DFT results

hexagonal Hf$_5$NiSb$_3$ (P6$_3$/mcm) was studied in r²SCAN, where its Re ε$_r$ at 633 nm wavelength equals 3.9 and its imaginary part of the dielectric constant at a wavelength of 633 nm equals 21.
Sc6PSe5 (C2/m) was studied in r²SCAN, where its Re ε$_r$ at 633 nm wavelength equals -1.9 and its imaginary part of the dielectric constant at a wavelength of 633 nm equals 4.5.
monoclinic Sc$_6$As$_2$PSe$_3$ (C2/m) was studied in r²SCAN, where its Re ε$_r$ at 633 nm wavelength equals 5.7 and its imaginary part of the dielectric constant at a wavelength of 633 nm equals 5.2.
CrNi5Pd2 (I4/mmm) was studied in r²SCAN, where its Re ε$_r$ at 633 nm wavelength equals -16 and its imaginary part of the dielectric constant at a wavelength of 633 nm equals 26.
Within r²SCAN, rhombohedral Y$_2$NiIr$_3$ (R$\bar{3}$m) is found to have a Re ε$_r$ at 633 nm wavelength of -7.8 and an imaginary part of the dielectric constant at a wavelength of 633 nm of 22.
Within r²SCAN, orthorhombic LaMgNiAl (Cmc2$_1$) is found to have a Re ε$_r$ at 633 nm wavelength of 2.5 and an imaginary part of the dielectric constant at a wavelength of 633 nm of 26.
Sc3MgAl2 (P4/mmm) was studied in r²SCAN, where its Re ε$_r$ at 633 nm wavelength equals -3.5 and its imaginary part of the dielectric constant at a wavelength of 633 nm equals 25.
Within r²SCAN, Y6MgS8 (Fm-3m) is found to have a Re ε$_r$ at 633 nm wavelength of -1.8 and an imaginary part of the dielectric constant at a wavelength of 633 nm of 2.1.
Within r²SCAN, tetragonal Ca$_5$Ge$_3$ (I4/mcm) is found to have a Re ε$_r$ at 633 nm wavelength of 15 and an imaginary part of the dielectric constant at a wavelength of 633 nm of 9.7.
Within r²SCAN, rhombohedral RuRhPt$_2$ (R3m) is found to have a Re ε$_r$ at 633 nm wavelength of -31 and an imaginary part of the dielectric constant at a wavelength of 633 nm of 30.
monoclinic Pd$_3$PtSi$_4$ (Pm) was studied in r²SCAN, where its Re ε$_r$ at 633 nm wavelength equals 5.9 and its imaginary part of the dielectric constant at a wavelength of 633 nm equals 16.
tetragonal CaPd$_4$Pt$_2$ (I4/mmm) was studied in r²SCAN, where its Re ε$_r$ at 633 nm wavelength equals -7.5 and its imaginary part of the dielectric constant at a wavelength of 633 nm equals 16.
Within r²SCAN+rVV10, tetragonal Y$_4$AsTe$_3$ (I4/mmm) is found to have a Re ε$_r$ at 633 nm wavelength of 0.79 and an imaginary part of the dielectric constant at a wavelength of 633 nm of 2.2.
Within r²SCAN, hexagonal ScTa$_2$B$_6$ (P6/mmm) is found to have a Re ε$_r$ at 633 nm wavelength of -1.2 and an imaginary part of the dielectric constant at a wavelength of 633 nm of 17.
tetragonal YAg$_2$Zn$_4$ (I4/mmm) was studied in r²SCAN, where its Re ε$_r$ at 633 nm wavelength equals -3.6 and its imaginary part of the dielectric constant at a wavelength of 633 nm equals 20.
hexagonal CoGe (P6/mmm) was studied in r²SCAN, where its Re ε$_r$ at 633 nm wavelength equals -2.3 and its imaginary part of the dielectric constant at a wavelength of 633 nm equals 17.
cubic PtCuAgIn (F$\bar{4}$3m) was studied in r²SCAN, where its Re ε$_r$ at 633 nm wavelength equals -8.6 and its imaginary part of the dielectric constant at a wavelength of 633 nm equals 5.3.
orthorhombic MgAu$_4$ (Imma) was studied in r²SCAN, where its Re ε$_r$ at 633 nm wavelength equals -14 and its imaginary part of the dielectric constant at a wavelength of 633 nm equals 7.1.
Within r²SCAN, rhombohedral Rh$_4$AlSi$_3$ (R3) is found to have a Re ε$_r$ at 633 nm wavelength of 9.3 and an imaginary part of the dielectric constant at a wavelength of 633 nm of 12.
orthorhombic YbB$_2$O$_4$ (Pbcn) was studied in r²SCAN, where its Re ε$_r$ at 633 nm wavelength equals 2.4 and its imaginary part of the dielectric constant at a wavelength of 633 nm equals 1.7.
Sc2AsS (P63/mmc) was studied in r²SCAN, where its Re ε$_r$ at 633 nm wavelength equals 4.5 and its imaginary part of the dielectric constant at a wavelength of 633 nm equals 6.2.
Within r²SCAN, LaYGa6 (P4/mmm) is found to have a Re ε$_r$ at 633 nm wavelength of -18 and an imaginary part of the dielectric constant at a wavelength of 633 nm of 33.
orthorhombic YbPtGa (Pnma) was studied in r²SCAN, where its Re ε$_r$ at 633 nm wavelength equals -5.0 and its imaginary part of the dielectric constant at a wavelength of 633 nm equals 11.
Within r²SCAN, tetragonal Ca$_2$RhCu$_3$Ga$_4$ (P$\bar{4}$m2) is found to have a Re ε$_r$ at 633 nm wavelength of -15 and an imaginary part of the dielectric constant at a wavelength of 633 nm of 15.
hexagonal Sc$_3$Rh$_3$Ge$_2$Si (P$\bar{6}$2m) was studied in r²SCAN, where its Re ε$_r$ at 633 nm wavelength equals 4.3 and its imaginary part of the dielectric constant at a wavelength of 633 nm equals 12.
Within r²SCAN, orthorhombic ScAlB$_4$ (Pbam) is found to have a Re ε$_r$ at 633 nm wavelength of 0.99 and an imaginary part of the dielectric constant at a wavelength of 633 nm of 11.
SrCu2Sn2 (I4/mmm) was studied in r²SCAN, where its Re ε$_r$ at 633 nm wavelength equals 5.5 and its imaginary part of the dielectric constant at a wavelength of 633 nm equals 11.
orthorhombic Ta$_3$W$_2$Mo$_3$ (Immm) was studied in r²SCAN, where its Re ε$_r$ at 633 nm wavelength equals -3.2 and its imaginary part of the dielectric constant at a wavelength of 633 nm equals 25.
orthorhombic Yb$_2$Tl (Pnma) was studied in r²SCAN, where its Re ε$_r$ at 633 nm wavelength equals -2.7 and its imaginary part of the dielectric constant at a wavelength of 633 nm equals 19.
Within r²SCAN, trigonal Mg$_3$InGa$_8$ (P3m1) is found to have a Re ε$_r$ at 633 nm wavelength of -43 and an imaginary part of the dielectric constant at a wavelength of 633 nm of 30.
Within r²SCAN, YHfRh2 (P4/mmm) is found to have a Re ε$_r$ at 633 nm wavelength of -3.2 and an imaginary part of the dielectric constant at a wavelength of 633 nm of 11.
tetragonal Ga$_2$BiSb (I$\bar{4}$2d) was studied in r²SCAN+rVV10, where its Re ε$_r$ at 633 nm wavelength equals 8.8 and its imaginary part of the dielectric constant at a wavelength of 633 nm equals 17.